Calculations on Li₃NpV₂Se₆ (P1̄) with DFT-r2SCAN yield a mean electron mass of 18.00 m_e.
With DFT-r2SCAN, we obtain for LiNpSeS (R3m) a mean electron mass of 0.31 m_e.
Calculations on CsPbAsO4 (P21/m) with DFT-r2SCAN yield a mean electron mass of 0.87 m_e.
With DFT-r2SCAN, we obtain for Sr₂BiNbO₆ (Pn3̄) a mean electron mass of 0.96 m_e.
With DFT-r2SCAN, we obtain for LaAgW₂O₈ (silver lanthanum double tungstate) (P1̄) a mean electron mass of 1.70 m_e.
Calculations on NaAuF6 (R-3) with DFT-r2SCAN yield a mean electron mass of 18.00 m_e.
Calculations on K2TbDySe4 (P2/m) with r2SCAN+rVV10 yield a mean electron mass of 0.52 m_e.
With DFT-r2SCAN, we obtain for Rb₂CaH₄ (I4/mmm) a mean electron mass of 0.82 m_e.
Calculations on gamma-lithium iron dioxide with r2SCAN+U yield a mean electron mass of 7.70 m_e.
Calculations on NaH (sodium hydride) (Fm3̄m) with DFT-r2SCAN yield a mean electron mass of 0.48 m_e.
With r2SCAN+rVV10, we obtain for BiMnSe₂Br (Pnma) a mean electron mass of 0.41 m_e.
With r2SCAN+rVV10, we obtain for Cs₂PdH₂ (I4/mmm) a mean electron mass of 0.40 m_e.
With r2SCAN+rVV10, we obtain for Ba₃BAsS₇ (Pnma) a mean electron mass of 0.81 m_e.
Calculations on La₂CdPdO₆ (P2₁/c) with DFT-r2SCAN yield a mean electron mass of 1.70 m_e.
With DFT-r2SCAN, we obtain for CaAgP₃O₉ (P1̄) a mean electron mass of 0.63 m_e.
Calculations on Ba₂MnIrO₆ (Fm3̄m) with r2SCAN+U yield a mean electron mass of 2.90 m_e.
With r2SCAN+rVV10, we obtain for β-tellurium(I) iodide (C2/m) a mean electron mass of 0.35 m_e.
With DFT-r2SCAN, we obtain for Ca₆InN₅ (P6₃/mcm) a mean electron mass of 0.40 m_e.
With r2SCAN+rVV10, we obtain for elpasolite Cs2NaScBr6 (Fm-3m) a mean electron mass of 3.50 m_e.
Calculations on Cs4NpO5 (I4/m) with r2SCAN+rVV10 yield a mean electron mass of 0.94 m_e.
Calculations on Cs₂Rb₄ZnFeO₅ (Cm) with r2SCAN+U yield a mean electron mass of 0.46 m_e.
With r2SCAN+U, we obtain for DyCrO₄ (dysprosium chromate(V)) (I4₁22) a mean electron mass of 4.10 m_e.
With r2SCAN+rVV10, we obtain for YbBr₃ (ytterbium tribromide) (R3̄) a mean electron mass of 9.80 m_e.
With DFT-r2SCAN, we obtain for TbAsO4 (I41/amd) a mean electron mass of 0.47 m_e.
With r2SCAN+rVV10, we obtain for C₆H₈Cl₂N₂Pd (P2/c) a mean electron mass of 2.00 m_e.
Calculations on CsCeF₆ (P4₂/m) with DFT-r2SCAN yield a mean electron mass of 9.20 m_e.
With r2SCAN+rVV10, we obtain for C₁₃H₁₁ClN₂O₂ (P1̄) a mean electron mass of 25.00 m_e.
With DFT-r2SCAN, we obtain for NaCa₃RuO₆ (R3̄c) a mean electron mass of 9.30 m_e.
Calculations on C₁₂H₁₄O₆ (C222₁) with r2SCAN+rVV10 yield a mean electron mass of 12.00 m_e.
Calculations on C₁₇H₁₇BrN₂ (P1̄) with r2SCAN+rVV10 yield a mean electron mass of 5.10 m_e.
With DFT-r2SCAN, we obtain for Li3TbDy2Se6 (C2/m) a mean electron mass of 0.44 m_e.
With DFT-r2SCAN, we obtain for RbAuH3 (I4/mmm) a mean electron mass of 0.50 m_e.